First-principles data

| crystal | symmetry | system | theory | electronic DOS in a window of about ±0.4 eV centered on the Fermi energy [states/eV per atom] |
|---|---|---|---|---|
| Lu5Ge3O | P63/mcm | neutral Ge vacancy, 36-atom cell | v2-sregTM | 0.454 |